compound & space group & case & functional & result & expt. \\
\hline
Ta$_2$MgBaN$_4$ & I$\bar{4}$m2, no. 119 & - & PET-OMat-S (machine-learned potential) & min. optical phonon freq. at Γ (imag. as negative) -285.5 cm-1 & - \\
VFeSb & F-43m & - & PET-OMat-S (machine-learned potential) & min. optical phonon freq. at Γ (imag. as negative) 220.6 cm-1 & - \\
Ga$_2$S$_2$Te & I4$_1$md, no. 109 & at 2 GPa & PBEsol & min. optical phonon freq. at Γ (imag. as negative) 51.73 cm-1 & - \\
CuNaH$_2$O$_2$ & C2, no. 5 & - & MACE-MPA-0+D3(BJ) (machine-learned potential) & min. optical phonon freq. at Γ (imag. as negative) 65.22 cm-1 & - \\
CaF2-type cobalt disilicide & - & +2% biaxial strain in the (001) plane, other dimensions held & PW91 & min. optical phonon freq. at Γ (imag. as negative) 289.1 cm-1 & - \\
HfRu$_2$SrO$_6$ & Fm$\bar{3}$m, no. 225 & - & SevenNet-0 (machine-learned potential) & min. optical phonon freq. at Γ (imag. as negative) -378.8 cm-1 & - \\
NaCuS & P4/nmm & +1% biaxial strain in the (001) plane & r2SCAN & min. optical phonon freq. at Γ (imag. as negative) 75.06 cm-1 & - \\
lithium fluoride & - & +1% biaxial strain in the (001) plane, other dimensions held & PBE & min. optical phonon freq. at Γ (imag. as negative) 244.2 cm-1; ε$_∞$ (isotropic average) 2.039; mean long-wavelength refractive index 1.428; birefringence (n$_e$ − n$_o$) 0.000 & unstrained LiF (Fm-3m): electronic permittivity 1.93 (low temperature), refractive index 1.39 (visible spectrum) \\
WVHf & Imma, no. 74 & - & PET-OMat-S (machine-learned potential) & min. optical phonon freq. at Γ (imag. as negative) 111.6 cm-1 & - \\
CuPt-ordered InP$_{0.5}$As$_{0.5}$ & - & +3% biaxial strain in the (0001) plane & GFN1-xTB (tight binding) & min. optical phonon freq. at Γ (imag. as negative) 32.60 cm-1 & - \\
ordered Rb$_3$P$_{0.5}$As$_{0.5}$ & P$\bar{6}$m2, no. 187 & - & PET-OMat-S (machine-learned potential) & min. optical phonon freq. at Γ (imag. as negative) 35.81 cm-1 & - \\
Ti$_2$CSi & Pmm2, no. 25 & - & MACE-MPA-0 (machine-learned potential) & min. optical phonon freq. at Γ (imag. as negative) 87.70 cm-1 & - \\
L12 Pd$_3$La & Pm$\bar{3}$m, no. 221 & -3% biaxial strain in the (001) plane & r2SCAN & min. optical phonon freq. at Γ (imag. as negative) 90.38 cm-1 & - \\
wurtzite gallium monoarsenide & - & -0.75% biaxial strain in the (0001) plane & RPBE & min. optical phonon freq. at Γ (imag. as negative) 56.62 cm-1 & - \\
niobium monophosphide & I4$_1$md, no. 109 & - & PBE & min. optical phonon freq. at Γ (imag. as negative) 181.9 cm-1 & - \\
Zn4S2SeTe & Pmm2 & - & PBEsol & min. optical phonon freq. at Γ (imag. as negative) 52.03 cm-1 & - \\
hcp Y & P63/mmc & +1.2% biaxial strain in the (0001) plane & r2SCAN & min. optical phonon freq. at Γ (imag. as negative) 88.70 cm-1 & - \\
Pb$_4$GeSe$_3$Te$_2$ & Cm, no. 8 & - & PBE & min. optical phonon freq. at Γ (imag. as negative) 29.53 cm-1 & - \\
antiperovskite La3InN & Pm-3m & -2% biaxial strain in the (001) plane & PBEsol & min. optical phonon freq. at Γ (imag. as negative) 75.99 cm-1 & - \\
InYO3 & P3m1 & - & PBE & min. optical phonon freq. at Γ (imag. as negative) 104.8 cm-1 & - \\
Ag1 Au2 N1 & P4/mmm & biaxially strained by +0.5% in the (001) plane & PET-OMat-S (machine-learned potential) & min. optical phonon freq. at Γ (imag. as negative) 22.96 cm-1 & - \\
beta′-AgMg & - & +3% biaxial strain in the (001) plane & PET-OMAD-S (machine-learned potential) & min. optical phonon freq. at Γ (imag. as negative) 196.4 cm-1 & - \\
ordered CdSe$_{0.5}$Te$_{0.5}$ & P$\bar{4}$m2, no. 115 & +1% biaxial strain in the (001) plane & PET-MAD-S 1.6 (machine-learned potential) & min. optical phonon freq. at Γ (imag. as negative) 33.66 cm-1 & - \\
CuScOSe & Pmm2, no. 25 & - & r2SCAN & min. optical phonon freq. at Γ (imag. as negative) 69.17 cm-1 & - \\